Simulation summary

Formula; Space group; Method; Result; measured
Sr3Nb2O8; R-3m; r²SCANh; "computed E_g (direct) 5.82 eV; density ρ 4.72 g cm⁻³; formation energy with respect to competing phases 65 meV/atom"; -
Ca2SnO4; Pbam; HSE06; "computed E_g (direct) 4.57 eV; computed band gap with SOC 4.50 eV"; band gap 5.05 eV